Computed values

crystal	system	method	remark	¹⁷O Fermi contact term [MHz]	oxygen-17 principal hyperfine parameter A of smallest magnitude [MHz]	oxygen-17 principal hyperfine parameter A of intermediate magnitude [MHz]	largest-magnitude principal value of the ¹⁷O hyperfine tensor [MHz]
amorphous In-Ga-O with In:Ga = 1:2	O atom (neighbours Ga at 2.01 Å (which has 5 O), Ga at 2.07 Å (4 O), Ga at 2.11 Å (3 O), In at 2.17 Å (6 O); 2.64 Å from the defect) at an O vacancy holding one H (charge 0; as H on metal; the missing O was bonded to 3 Ga; nearest metals Ga at 1.6 Å, Ga at 1.9 Å, Ga at 2.3 Å, In at 3.3 Å and In at 3.7 Å)	r²SCAN	not checked against measurements; a learned potential made the glass; it may ionize in a larger cell; this form is never the stable one in HSE06	-140	-122	-122	-175
a-InGaZnO4 at a low density of 4.75 g/cm³	O atom (neighbours Zn at 1.86 Å (which has 4 O), Zn at 1.91 Å (4 O), In at 2.05 Å (3 O); 5.09 Å from the defect) at an O vacancy holding one H (charge 0; as H on metal; the missing O was bonded to 1 Ga and 2 Zn; nearest metals Ga at 1.7 Å, Zn at 2.8 Å, Zn at 2.8 Å, In at 3.0 Å and In at 3.6 Å)	HSE06 on r2SCAN geometries	not checked against measurements; a learned potential made the glass; this form is never the stable one in HSE06	-59.3	-47.9	-48.4	-81.7
amorphous In-Ga-Zn-O (In:Ga:Zn = 1:2:1)	O atom (neighbours Ga at 1.85 Å (which has 3 O), Zn at 1.90 Å (4 O), In at 2.05 Å (5 O); 3.2 Å from the defect) at an O vacancy holding one H (charge 0; as H on metal; the missing O was bonded to 2 Ga and 1 Zn; nearest metals Zn at 1.7 Å, Ga at 1.9 Å, Ga at 1.9 Å, Ga at 3.1 Å and Zn at 3.3 Å)	HSE06 on r2SCAN geometries	not checked against measurements; a learned potential made the glass; it may ionize in a larger cell; this form is never the stable one in HSE06	-92.0	-80.0	-81.0	-113
amorphous In-Ga-Zn-O (In:Ga:Zn = 4:2:3)	O atom (neighbours Ga at 1.87 Å (which has 4 O), Ga at 1.88 Å (2 O), Zn at 1.98 Å (4 O); 2.81 Å from the defect) at an O vacancy with one H 2.8 Å away (charge 0; as H on metal; the missing O was bonded to 2 In and 1 Ga; the metals nearest to the vacant site are Ga at 1.8 Å, Ga at 2.3 Å, In at 2.4 Å, Zn at 2.5 Å and In at 2.9 Å)	LAK on r2SCAN geometries	not checked against measurements; a learned potential made the glass; it may ionize in a larger cell; this form is never the stable one in HSE06	-60.3	-50.8	-51.2	-78.7
amorphous In-Ga-Zn-O (In:Ga:Zn = 3:1:2)	O atom (neighbours Ga at 1.90 Å (which has 4 O), Zn at 1.94 Å (4 O), Ga at 2.13 Å (5 O), Ga at 2.30 Å (4 O); 2.84 Å from the defect) at an O vacancy with one H 2.7 Å away (charge 0; as H on metal; the missing O was bonded to 1 In, 1 Ga and 2 Zn; the metals nearest to the vacant site are Ga at 1.7 Å, In at 2.0 Å, Zn at 2.8 Å, Zn at 3.0 Å and Zn at 3.0 Å)	LAK on r2SCAN geometries	not checked against measurements; a learned potential made the glass; it may ionize in a larger cell; this form is never the stable one in HSE06	-37.0	-26.0	-26.3	-58.8
amorphous In-Ga-Zn-O (In:Ga:Zn = 1:1:2)	O atom (neighbours Zn at 2.04 Å (which has 5 O), Zn at 2.06 Å (4 O), In at 2.08 Å (4 O), In at 2.33 Å (6 O); 2.31 Å from the defect) at an O vacancy with one H 4.3 Å away (charge 0; as H on metal; the missing O was bonded to 2 In and 2 Zn; the metals nearest to the vacant site are Zn at 1.9 Å, In at 2.1 Å, Zn at 2.2 Å, Zn at 2.6 Å and Zn at 3.2 Å)	HSE06 on r2SCAN geometries	not checked against measurements; a learned potential made the glass; it may ionize in a larger cell; this form is never the stable one in HSE06	-44.6	-34.2	-34.7	-65.0
amorphous In-Ga-Zn-O (In:Ga:Zn = 2:3:1)	O atom (neighbours Ga at 1.83 Å (which has 3 O), Ga at 1.88 Å (4 O), In at 2.47 Å (6 O); 3.23 Å from the defect) at an O vacancy (charge +1; the missing O was bonded to 1 In and 2 Ga; nearest metals Ga at 1.8 Å, In at 2.0 Å, Ga at 2.2 Å, Zn at 3.0 Å and In at 3.2 Å)	HSE06 on r2SCAN geometries	not checked against measurements; a learned potential made the glass; this form is never the stable one in HSE06	-45.4	-35.3	-35.5	-65.3
amorphous In-Ga-Zn-O (In:Ga:Zn = 3:2:1)	O atom (neighbours In at 2.09 Å (which has 4 O), In at 2.10 Å (5 O), In at 2.14 Å (6 O); 2.94 Å from the defect) at an O vacancy with one H 3.3 Å away (charge 0; as H on metal; the missing O was bonded to 1 Ga and 3 Zn; the metals nearest to the vacant site are Ga at 1.7 Å, In at 1.9 Å, Zn at 2.2 Å, Ga at 3.3 Å and In at 3.8 Å)	HSE06 on r2SCAN geometries	not checked against measurements; a learned potential made the glass; this form is never the stable one in HSE06	-67.6	-55.4	-55.8	-91.6